Calculated properties

DFT-r2SCAN predicts that hexagonal V2AlC (space group P63/mmc) (MAX phase, (10-10)[-12-10] shear, other stresses relaxed) has a strain normal to the plane (at 21% shear strain) of 3.3 %, a strain normal to the plane (at 24.5% shear strain) of 4.3 %, a strain normal to the plane (at 26.2% shear strain) of 4.8 % and a strain normal to the plane (at 28% shear strain) of 5.4 %.
r2SCAN+rVV10//rev-vdW-DF2 gives the step in which adsorbed CH3C(O)O and adsorbed O react to give adsorbed CH2C(O)O and adsorbed OH on Pt(111) (remark: not checked against measurements) a reaction energy (each species adsorbed separately) of 0.55 eV.
ωB97M(2) with measured sublimation enthalpies and rev-vdW-DF2's formation energy of the solid gives the reaction Co(iPr-amd)2(g) + 5 SiH2Cl2(g) → CoSi2(s) + 3 SiCl2(g) + 6 C2H2(g) + 4 HCN(g) + 12 H2(g) + 4 HCl(g) (iPr-amd: N,N'-diisopropylacetamidinate) (remark: the same calculation in ωB97M-V missed its lab check) a reaction enthalpy at 298 K of 27.78 eV.
rev-vdW-DF2 gives H penetration into Mo(100) (weakest-bound H_ads of 8 per cell (10.1 atoms nm⁻²), starting in the first 2.15 Å below the surface and ending 2.15–4.3 Å below it, both at minimum-energy sites, coadsorbates staying on the surface) (remark: not checked against measurements) an overall barrier (without zero-point energy) of 0.32 eV, a zero-point correction to the barrier of -0.02 eV and a rate prefactor (300 °C) of 9.9e+12 s⁻¹.
rev-vdW-DF2 gives an ordered monolayer of the sulfonic acid C12H26O3S (R-SO3H → RSO3* + H*, R = dodecyl, H* on a surface anion) on bare tetragonal SrTiO3(001), SrO-ended (surface density 3.3 molecules per nm², 1 in each cell) (remark: this kind of calculation missed its lab check; such tilts were far too large) a tilt of the tails from the surface normal of 55 degrees.
DFT-PBEsol predicts that C diffusion along the coincidence interface of W(001) with TiN(001) (8:9 lattice match, 45° rotation, strains of -0.2% and -0.2% in TiN) (remark: the same calculation in r2SCAN missed its lab check; an idealized interface) has an activation energy including any defect formation (along [010]) of 1.66 eV, an activation energy including any defect formation (along [-100]) of 1.66 eV, an activation energy in the easiest direction minus the bulk's of 0.09 eV and an activation energy in the easiest direction minus the bulk's, plus the segregation energy of -2.45 eV.
G0W0@ωB97X-D3(BJ)//ωB97X-D3(BJ) gives gaseous NH3 (name: ammonia) (remark: not checked against measurements) a binding energy of occupied level 3 (counted from the highest, with levels of like energy grouped) of 27.7 eV.
PBEsol ΔSCF on r2SCAN+rVV10 geometries predicts that a C atom (in C4H11NSi; bonded to 3 H and N; one of 2 alike) of the adsorbed product of the step O-SiMe2(NMe2)* + H → O-SiMe(NMe2)(CH2)* + H2 (earlier: SiMe2(NMe2)2 binds at O-H and loses NMe2 as HNMe2) on α-cristobalite SiO2(101) with 4.9 single silanols per nm² (coverage 0.61 per nm²) (remark: not checked against measurements; the product may have lower forms) has a core-level C 1s binding-energy shift (relative to C bonded to 3 H and N in gaseous SiMe2(NMe2)2) of 0.15 eV.
binary-encounter-Bethe (BEB) theory on G0W0 levels//ωB97X-D3(BJ) predicts that gaseous Sb(CF3)3 (name: tris(trifluoromethyl)antimony) (remark: not checked against measurements) has an electron-impact ionization rate coefficient (Maxwellian electrons, kT = 2 eV) of 1.1e-16 m³/s, an electron-impact ionization rate coefficient (Maxwellian electrons, kT = 3 eV) of 1.2e-15 m³/s, an electron-impact ionization rate coefficient (Maxwellian electrons, kT = 5 eV) of 1.1e-14 m³/s and an electron-impact ionization rate coefficient (Maxwellian electrons, kT = 10 eV) of 8.1e-14 m³/s.
r2SCAN+rVV10 gives the band of the O-H stretch of hydrogen-bonded OH bonded to Ga and In (one mode per cell) at the reacting site before the step O-GaMe2* + H2O → O-GaMe(OH)* + CH4 (earlier: GaMe3 binds at O-H and loses Me as CH4) on OH-terminated amorphous InGaZnO4 (6.9 OH nm⁻²) (cell covering 1.2 square nanometres) (remark: such values missed their lab check in r2SCAN+rVV10; one small patch, and a learned potential made the glass; rough for a hydrogen-bonded group) an anharmonic wavenumber (Morse estimate) of 3136 cm-1.
r2SCAN+rVV10 gives a (0001) slab in vacuum with 7 cation layers cleaved from bulk wurtzite GaN (space group P6_3mc) (2×2 supercell, 3 × (OH⁻ on the +P face, H⁺ on the −P face), 1 Y_Ga per 35 Å² cell in the outermost −P cation layer) (remark: not checked against measurements) a mean change on doping in the bond vectors of cation layer 7 (counted from the polarization's positive face) of 0.21 Å.
r2SCAN+rVV10 gives the band of the scissor of CH2 bonded to C and S (one mode per cell) at the reacting site after the step EtSH → SEt* + H* (EtSH dissociates at a bond to H) on Co(0001) (clean) (cell covering 0.8 square nanometres) (remark: not checked against measurements; the product may have lower forms) an infrared intensity (per cell, field normal to the surface) of 0.4 km/mol.
PBEsol ΔSCF on r2SCAN+rVV10 geometries gives an F atom (in F3S, which has no bond to the surface; bonded to S; F-S 1.57 Å; one of 2 alike) of reacted SF6 (split into F3S (with no bond to the surface) and 3 × F (on Ga)) on bare GaAs(110) surface (surface coverage 0.74 nm⁻²) (remark: its lab check passed, but had no case like this; other products may be lower; less sure, as electrons probably drifted into a level that the hole pulls down) a core-level F 1s binding energy (from the vacuum level of the adsorbate-free surface, calibrated to one measured line) of 692.89 eV.
DFT-HSE06 predicts that an O vacancy near the interface of SiO2 on relaxed Si0.25Ge0.75(001) (site in the amorphous SiO2 film, 1.6 Å off interface 2, CN = 2 (Si)) (remark: one site in one model; one charge is only metastable; this method missed its lab check) has a transition level above valence band of amorphous SiO2 (+2/0) of 3.10 eV, a transition level below conduction band of amorphous SiO2 (+2/0) of 4.37 eV, a transition level above valence band of Si0.25Ge0.75 (+1/0) of -2.45 eV, a transition level below conduction band of Si0.25Ge0.75 (+1/0) of 3.28 eV, a transition level above valence band of amorphous SiO2 (+1/0) of 1.93 eV and a transition level below conduction band of amorphous SiO2 (+1/0) of 5.54 eV.
LAK on r2SCAN geometries gives an O atom (bonded to 3 Ga; 3.36 Å from the defect) at an O vacancy (charge +2; the missing O was bonded to 3 Ga; nearest metals Ga at 1.6 Å, Ga at 2.0 Å, Ga at 2.1 Å, Ga at 3.6 Å and Ga at 3.6 Å) in Ga2O3 with an amorphous structure (remark: such values missed their lab check; a learned potential made the glass; includes a lasting rearrangement of the glass) a quadrupole coupling C_Q of ¹⁷O of 6.08 MHz.
r2SCAN with a full core hole predicts that an O atom (neighbours Ga at 1.85 Å (which has 4 O), Ga at 1.96 Å (5 O), Zn at 2.01 Å (4 O), Ga at 2.18 Å (5 O)) in amorphous Ga-Zn-O with Ga:Zn = 1:1 (no defects, quench #5, broadening = 1 eV, energy calibrated to expt. ZnO peak) (remark: such values missed their lab check; a learned potential made the glass) has an onset of the O K-edge absorption (where the cross-section reaches 0.25 Mb) of 532.73 eV, a centroid of the O K-edge absorption (over 528 to 548 eV) of 538.82 eV, a peak energy of the O K-edge absorption (1st of 3 peaks) of 534.9 eV, a peak energy of the O K-edge absorption (2nd of 3 peaks) of 540.0 eV and a peak energy of the O K-edge absorption (3rd of 3 peaks) of 544.0 eV.
DFT-PBEsol gives CoAl (space group Pm-3m) (in shear on (110) along [001], other stresses relaxed) (remark: not checked against measurements) an engineering shear strain at the peak stress of 28 %.
rev-vdW-DF2//r2SCAN+rVV10 gives the ligand transfer F* + HBr → Br* + HF, which hands Br to a top Ca atom (originally bonded to 7 F) on CaF2 surface with (111) orientation (simulation cell with a 1.52 nm² cross-section parallel to the surface) (remark: not checked against measurements) an energy of the most strongly bound state found (relative to the separated reactants) of -0.78 eV and a reaction energy (from the most strongly bound state found to the separated products) of 0.63 eV.
HSE06 ΔSCF on r2SCAN geometries predicts that an In atom (with a share of the trapped electrons; neighbours O at 2.15, 2.18, 2.23 and 2.27 Å; nearest metal In at 2.77 Å; 3.96 Å from the defect) at interstitial H (charge -1; as a hydroxyl; nearest metals Ga at 2.4 Å, In at 2.5 Å, In at 2.6 Å, Ga at 2.6 Å and Ga at 2.8 Å) in amorphous In-Ga-O with In:Ga = 1:1 (remark: not checked against measurements; a learned potential made the glass; it may ionize in a larger cell; metals trap two of the electrons, and in HSE06 such forms are almost never as stable as charge +1; includes a lasting rearrangement of the glass; without the cell's charged background, about 0.2 eV higher per unit of positive charge) has a core-level In 3d binding-energy shift (relative to its element's mean in the defect-free film) of -0.62 eV.
DFT-r2SCAN gives N_O in rhombohedral BaTiO3 a distance from the N atom to its nearest neighbour, Ti (charge +1) of 2.16 Å, a displacement of the N atom from the lattice site (charge +1) of 0.04 Å, a distance from the N atom to its nearest neighbour, Ti (charge 0) of 2.02 Å and a displacement of the N atom from the lattice site (charge 0) of 0.05 Å.
HSE06 on r2SCAN geometries gives an O atom (bonded to 3 In and 1 Ga; 3.20 Å from the defect) at interstitial H (charge +1; as a hydroxyl; nearest metals Ga at 2.4 Å, In at 2.6 Å, Ga at 2.8 Å, Ga at 2.9 Å and In at 3.0 Å) in amorphous In-Ga-O with In:Ga = 2:1 (remark: such values missed their lab check; a learned potential made the glass) a quadrupole coupling C_Q of ¹⁷O of 3.24 MHz.
optB88-vdW//rev-vdW-DF2 predicts that SiHCl2 adsorbed on Ru/Si-terminated CsCl-type RuSi(110) precovered with 2.1 tmm per nm² (0.97 nm² cell, tmm: trimethylenemethane) (remark: the same calculation in rev-vdW-DF2 missed its lab check on clean surfaces) has a formation energy (against HCl(g), SiH4(g) and H2(g)) of -3.17 eV and a change in adsorption energy from the clean surface (positive if weaker) of -0.11 eV.
DFT-r2SCAN gives B_Si at the Si core of the 30° Shockley partial dislocation in cubic SiC (space group F-43m) (Burgers vector 1/6⟨112⟩, line along ⟨110⟩, glide plane (111), core structure: glide set, with its core atoms paired along the line, one defect per 12.3 Å of line) (remark: this method missed its lab check in Si) a binding energy to the dislocation (positive if they attract, Fermi level 0.49 eV above the valence band) of 2.80 eV and a binding energy to the dislocation (positive if they attract, Fermi level 1.72 eV above the valence band) of 0.74 eV.
DFT-HSE06 gives a nearest-neighbor B_Si–Y_Hf pair in zircon-type HfSiO4 (ground-state structure at each charge state q) (remark: the supercell may bias an open shell's anisotropy; not checked against measurements) a lowest principal value of the elastic dipole (positive if it expands the crystal) (charge -1, Fermi level at the valence band top) of 3.2 eV, a middle principal value of the elastic dipole (positive if it expands the crystal) (charge -1, Fermi level at the valence band top) of 4.3 eV and a highest principal value of the elastic dipole (positive if it expands the crystal) (charge -1, Fermi level at the valence band top) of 4.7 eV.
HSE06 on r2SCAN+rVV10 geometries predicts that tetragonal (P42/nmc) Hf0.5Zr0.5O2 with Ba on 3.12% of the cation sites and compensating vacancies on 1.56% of the O sites (clamped to the polar phase's (001) plane at -2% biaxial strain, in its own lowest orientation, one quasi-random Zr16Hf15BaO63 cell) (remark: the same calculation in r2SCAN+rVV10 missed its lab check; the tetragonal cell is distorted, and is tetragonal only on average) has an energy relative to the polar Pca21 film of 36.8 meV per formula unit.
G0W0@ωB97X-D3(BJ)//ωB97X-D3(BJ) predicts that gaseous IrHCl (name: chlorohydridoiridium) (remark: not checked against measurements) has a binding energy of occupied level 1 (counted from the highest, with levels of like energy grouped) of 9.0 eV, a binding energy of occupied level 2 (counted from the highest, with levels of like energy grouped) of 9.4 eV, a binding energy of occupied level 3 (counted from the highest, with levels of like energy grouped) of 9.6 eV, a binding energy of occupied level 4 (counted from the highest, with levels of like energy grouped) of 10.2 eV, a binding energy of occupied level 5 (counted from the highest, with levels of like energy grouped) of 10.5 eV and a binding energy of occupied level 6 (counted from the highest, with levels of like energy grouped) of 12.1 eV.
r2SCAN ΔSCF on r2SCAN+rVV10 geometries predicts that an F atom (in C2F3; bonded to C; F-C 1.31 Å) of reacted hexafluorobutadiene (split into C2F3 (on N and Si), C2F2 (on N and Si) and F (on Si)) on clean β-Si3N4(0001) surface (surface coverage 0.67 nm⁻²) (remark: not checked against measurements; the surface is metastable, as it has a lower form; other products may be lower) has an initial-state part of the F 1s shift (relative to F bonded to C in gaseous C4F6, F-C 1.35 Å) of 1.83 eV.
LAK on r2SCAN geometries gives an O atom (bonded to 1 In and 3 Zn; 2.26 Å from the defect) at an O vacancy holding two H (charge +2; as one H on metal and a hydroxyl; the missing O was bonded to 2 In and 2 Zn; nearest metals Zn at 1.9 Å, In at 2.4 Å, Zn at 2.7 Å, In at 2.7 Å and Zn at 3.1 Å) in amorphous In-Zn-O with In:Zn = 1:2 (remark: such values missed their lab check; a learned potential made the glass) a quadrupole coupling C_Q of ¹⁷O of -2.51 MHz.
PBEsol on HSE06 geometries predicts that an O vacancy (charge +1; spin moment 1 μB; 0.5 Å into the amorphous Al2O3 from the interface; nearest its centre are Al at 1.8 Å, Zr at 2.0 Å and O at 2.1 Å) in a stack of a-ZrO2/a-Al2O3 stack (remark: atoms' shifts narrowly missed their lab check; one small model of the interface) has an initial-state O 1s binding-energy shift caused by the defect (one atom 3.5 Å from the defect's centre) of 0.01 eV, an initial-state Zr 3d binding-energy shift caused by the defect (one atom 3.6 Å from the defect's centre) of 0.12 eV, an initial-state O 1s binding-energy shift caused by the defect (one atom 3.6 Å from the defect's centre, the lower in value of 2 sorts there) of -0.01 eV and an initial-state O 1s binding-energy shift caused by the defect (one atom 3.6 Å from the defect's centre, the higher in value of 2 sorts there) of 0.12 eV.
rev-vdW-DF2 gives the surface reaction HCHO* → CH2* + O* over Ru(0001) at a chd coverage of 1.9 per nm² (1.59 nm² cell, chd: 1,3-cyclohexadiene) (remark: this method missed its lab check on clean surfaces' barriers; any barrier to entering the layer is left out) an energy of the transition state relative to the gas-phase reactant of -0.56 eV.
HSE06 on r2SCAN geometries predicts that an O atom (bonded to 3 In; 3.37 Å from the defect) at an O vacancy (charge 0; the missing O was bonded to 4 In; nearest metals In at 1.7 Å, In at 2.2 Å, In at 2.3 Å, In at 2.6 Å and In at 3.8 Å) in In2O3 with an amorphous structure (remark: such values missed their lab check; a learned potential made the glass; it may ionize in a larger cell; includes a lasting rearrangement of the glass) has a quadrupole coupling C_Q of ¹⁷O of 4.63 MHz.
DD-PBE0 on HSE06 geometries predicts that Re on Sn's site in rutile SnO2 (space group P42/mnm) (charge +2, spin 1/2, about D2h symmetry, nucleus: Sn with 6 O at 2.04 to 2.17 Å, 3.76 Å from the atom with the most spin, mean of 4 alike) (remark: the isotropic part lacks core polarization) has an isotropic ¹¹⁹Sn hyperfine coupling a of -88.4 MHz and an axial ¹¹⁹Sn hyperfine coupling b (A∥ = a + 2b) of -5.11 MHz.